Computed values

When ordered Mg<sub>0.5</sub>Zn<sub>0.5</sub>O (space group P-6m2) (pressurized to 4 GPa) is calculated with HSE06+BSE, the refractive index at 589 nm with excitons is 1.968.
We ran DFT (r2SCAN) on V<sub>2</sub>Rh<sub>3</sub> (space group Immm) (pressurized to 16 GPa) and found that its lowest optical phonon at the zone centre (negative if imaginary) is 102.2 cm⁻¹.
We ran MACE-MPA-0 (machine-learned potential) on Ba<sub>3</sub>CdO<sub>4</sub> (space group Cmmm) and found that its lowest optical phonon at the zone centre (negative if imaginary) is -108.5 cm⁻¹.
When ordered ScAl<sub>0.25</sub>Ga<sub>0.75</sub> (space group Cm) is calculated with DFT (LDA), the theoretical band gap is 0.00 eV.
We ran hybrid DFT (HSE06) on Cu<sub>2</sub>CdSiSeSTe<sub>2</sub> (space group P1) and found that its mean distance from Se to its 4 nearest neighbours is 2.480 Å.
We ran DFT (r2SCAN) on InAl<sub>2</sub>P<sub>2</sub>As (space group I-4m2) (-1.2% [110] uniaxial strain) and found that its volume is 22.8 Å³ per atom.
When TiCoPtAl (space group I-4m2) is calculated with DFT (LDA) (remark: doubtful: it includes the strain energy of another functional's geometry), the energy of formation is -0.80 eV per atom.
When ordered Hg<sub>0.2</sub>Zn<sub>0.8</sub>Se<sub>0.4</sub>Te<sub>0.6</sub> (space group R3m) (+2.4% [11-20] uniaxial strain) is calculated with PET-OMat-S+D3(BJ) (machine-learned potential), the lowest optical phonon at the zone centre (negative if imaginary) is 17.11 cm⁻¹.
When ordered In<sub>0.5</sub>Ga<sub>0.5</sub>P<sub>0.5</sub>Sb<sub>0.5</sub> (space group P3m1) (sheared by +4.5% between the [0001] and [1-100] axes) is calculated with hybrid DFT (HSE06), the mean distance to the nearest neighbour is 2.489 Å, the shortest distance from In to its first shell of neighbours is 2.580 Å and the longest distance from In to its first shell of neighbours is 2.833 Å.
When ordered K<sub>0.5</sub>Rb<sub>0.5</sub>ClF (space group Cmcm) is calculated with PBEsol+D3, the highest zone-centre vibration of the computed cell is 438.0 cm⁻¹ and the energy of mixing from RbClF and KClF in the I4/mmm structure is 6.035 meV/atom.
When ordered SrMgSi<sub>0.5</sub>Ge<sub>0.5</sub> (space group P4mm) (-2.25% strain along the [110] axis, no transverse cell relaxation) is calculated with DFT-PBEsol, the theoretical band gap is 0.00 eV.
When MnBeZn<sub>2</sub>O<sub>4</sub> (space group I-42m) is calculated with DFT (r2SCAN) (remark: without LO-TO splitting), the top optical phonon is 664 cm⁻¹.
We ran r2SCAN+D3(BJ) on wurtzite BSb (remark: doubtful) and found that its static permittivity is 11.0.
We ran DFT (r2SCAN) on Hg5S2SeTe2 (space group R3m) and found that its volume is 30.4 Å³ per atom.
We ran r2SCAN+D3(BJ) on Zr<sub>3</sub>PtSe<sub>8</sub> (space group P-3m1) and found that its volume is 24.4 Å³ per atom.
When CrGe<sub>2</sub> (space group P6<sub>2</sub>22) is calculated with DFT-PBEsol, the volume is 13.5 Å³ per atom.
When RuRh<sub>2</sub>In<sub>3</sub> (space group P4/mmm) is calculated with MS-PBEl, the volume is 16.4 Å³ per atom.
When ordered NaCl<sub>0.75</sub>Br<sub>0.25</sub> (space group Pm-3m) is calculated with MACE-MPA-0+D3(BJ) (machine-learned potential), the energy of formation is -1.98 eV per atom.
We ran DFT-PBEsol on ordered Ti<sub>0.5</sub>Zr<sub>1.5</sub>NbN<sub>3</sub> (space group P-6m2) and found that its bulk modulus is 290 GPa.
We ran MACE-MPA-0 (machine-learned potential) on Sc<sub>2</sub>HfAg (space group P4/mmm) and found that its shear modulus (Hill average) is 37.07 GPa, its Young's modulus (Hill average) is 95.23 GPa, its elastic constant C11 is 132.0 GPa, its elastic constant C12 is 30.91 GPa, its elastic constant C13 is 59.69 GPa and its elastic constant C33 is 97.98 GPa.
We ran MS-PBEl on NbSi<sub>2</sub>C<sub>3</sub> (space group P6<sub>3</sub>mc) and found that its volume is 11.7 Å³ per atom.
We ran PET-OMat-S (machine-learned potential) on Cd2HgSeTe2 (space group Cm) (+3.38% shear strain between [001] and [010]) and found that its lowest optical phonon at the zone centre (negative if imaginary) is 26.96 cm⁻¹.
When LaSc<sub>5</sub>O<sub>9</sub> (space group Cm) (-2.4% strain along the [010] axis, no transverse cell relaxation) is calculated with DFT-PBEsol, the static permittivity is 21.8.
When Cu<sub>2</sub>ZnSiSe<sub>2</sub>Te<sub>2</sub> (space group Fmm2) (-1% [001] uniaxial strain) is calculated with DFT-PBEsol (remark: without LO-TO splitting), the top optical phonon is 367 cm⁻¹.